Simulation summary

According to DFT (LDA), Zr-doped rutile TiO2 (1 Zr replacing Ti in 8 formula units) (fully strained epitaxial (101) film on SnO2, P1 phase, ideal rutile axes) (remark: the same calculation in PBEsol on the r2SCAN+rVV10 structure missed its lab check; for one orientation of the dopants) has an optical dielectric constant along the a axis of 6.34, an ε∞ along b of 6.33 and a high-frequency dielectric constant along c of 8.02.

At the PBEsol on r2SCAN+rVV10 geometries level, TiO2 (rutile) ((101) film at -2% biaxial strain, space group P21/c, the ideal rutile cell's axes) (remark: this method missed its lab check) shows an optical dielectric constant along the a axis of 7.57, an ε∞ along b of 7.48 and a high-frequency dielectric constant along c of 8.73.